dielectric-dependent PBE0 gives a-Ga0.6Pr0.4O0.91N0.39 in contact with GaN (remark: a learned potential made the glass; 4f levels left out) a computed insulator gap of 3.807 eV.

r²SCAN gives the crystalline Sc3Hf–a-HfO2 interface, with 7 interfacial O atoms per nm² (remark: a learned potential made the glass) a work function of the parted electrode of 3.225 eV and a unrelaxed work of separation of 3.173 J/m².

r²SCAN+rVV10 gives R-3c Ni3C(01-12) on P6/mmm TaB2(10-11) a work of separation of 4.13 J/m², a shortest distance across of 1.95 Å and a contact potential of 0.13 eV.

r²SCAN+rVV10 predicts that Co2FeAl(100) (Fm-3m) grown on In(101) (I4/mmm) has a work of separation of 2.79 J/m², a shortest distance across of 2.58 Å and a contact potential of 0.20 eV.

r²SCAN+rVV10 predicts that Mo(110) on ZrO2(110) (polar orthorhombic hafnia structure) (remark: this method failed a lab check: a work of adhesion's change between two substrates) has a work of separation of 1.94 J/m², a work of adhesion (at most twice the metal's surface energy) of 1.94 J/m² and a contact angle of 115 degrees.

r²SCAN+rVV10 gives CaZrO3(100) (Pnma) grown on Bi2GeO5(110) (Cmc21) a work of separation of 1.59 J/m², a shortest distance across of 2.08 Å and an interface dipole of 0.70 eV.

r²SCAN+rVV10 predicts that AlP(110) (F-43m) grown on CuAlS2(110) (I-42d), coincidence cell 2 has a work of separation of 1.89 J/m², a shortest distance across of 2.23 Å and an interface dipole of -0.05 eV.

r²SCAN+rVV10 with HSE06 band edges gives Ti(0001) (P63/mmc) on top of Ga2Se3(010) (Cc) (remark: this method failed a lab check: a barrier's change between two metals on one substrate) an electron barrier of 0.98 eV and a hole barrier of 1.08 eV.

r²SCAN predicts that the IrNb–a-Al2O3 interface (remark: a learned potential made the glass) has a work function of the parted electrode of 3.829 eV and a unrelaxed work of separation of 2.783 J/m².

r²SCAN+rVV10 gives Mg(10-11) (P63/mmc) grown on Ca2Si(001) (Pnma) (remark: this method failed a lab check: work of separation) a work of separation of 1.08 J/m².

r²SCAN with HSE06 band edges gives Mo3Zr on amorphous ZrO2 (remark: a learned potential made the glass; doubtful) a hole barrier of 4.114 eV.

r²SCAN predicts that the largely disordered LuMo–a-HfO2 interface (remark: a learned potential made the glass) has a work function of the parted electrode of 3.283 eV and a unrelaxed work of separation of 4.240 J/m².

r²SCAN with HSE06 band edges gives MoSi2/AlGaSb2(110) (remark: this method failed a lab check: a barrier's change between two contacts on one III–V crystal; this method failed a lab check: a barrier's change between two nitrides or other such compounds on Si or Ge) an electron barrier of 0.24 eV and a hole barrier of 0.61 eV.

HSE06 + SOC predicts that Ga0.5In0.5P/In0.25Ga0.75As0.375P0.625 on GaAs(001) has an electron barrier from the first layer into the second of -0.070 eV, a hole barrier from the first layer into the second of -0.236 eV, a computed first layer's gap of 1.940 eV and a computed second layer's gap of 1.634 eV.

r²SCAN+rVV10 predicts that ZnTe(110) (F-43m) grown on ZnF2(110) (P42/mnm) has a work of separation of 0.31 J/m², a shortest distance across of 2.13 Å and an interface dipole of -0.40 eV.

HSE gives S in place of Ge or Si at the interface of CoSi2(001) on Si0.5Ge0.5(001) (1.62×10¹⁴ per cm²) (remark: another sort of site lies lower; a nearly equal site gives another shift; a lone dopant may differ; an idealized interface; the same calculation in r2SCAN failed its lab check) an electron barrier of 0.74 eV and a hole barrier of 0.19 eV.